Task: estimate the HSE06 on r²SCAN geometries result for an O atom (bonded to 3 Ga at 1.80 to 1.99 Å) in a-InGaZnO4 model prepared by cooling at 270 K/ps (defect-free, quenched sample 7) (remark: such values missed their lab check; a learned potential made the glass).
Answer: quadrupole coupling C_Q of ¹⁷O 4.66 MHz